Computed values

Crystal  Case  Functional  Remark  Result
isolated slab with 6 metal-atom layers built from bulk P42/nmc ZrO$_2$ in the (101) orientation  indexed on a 3.6 × 3.6 × 5.2 Å cell, bare, doped with 1 Si for Zr per 45 Å² cell, dopants in the second cation layer  LDA on r²SCAN+rVV10 geometries  not checked against measurements  reaction energy for Si doping from alpha-cristobalite, expelling monoclinic-phase ZrO$_2$ 0.636 eV per Si; change in vacuum-level discontinuity on dopant incorporation (surface near the dopants minus remote surface) 0.11 eV
a free-standing (100) film of 6 cation layers cut from polar orthorhombic (Pca21) HfO2  polar axis c, 1×2 cell, bare, doped with 1 Si for Hf per 51 Å² cell, dopants in the second cation layer  PBEsol on r²SCAN+rVV10 geometries  not checked against measurements; the doped film is only metastable  reaction energy for Si doping from alpha-cristobalite, expelling monoclinic-phase HfO$_2$ 0.325 eV per Si; change in vacuum-level discontinuity on dopant incorporation (surface near the dopants minus remote surface) -0.20 eV